Crystal & Symmetry & Case & Theory & Electron effective mass m* [m_0] \\
\hline
KLaHfTiO₆ & Pmm2, No. 25 & (2+2) SL & PBE & 1.08 \\